Simulation summary

Formula  Space group  Functional  Electron effective mass [m_e]
AgSbBr4  C2/c  r2SCAN+rVV10  1.70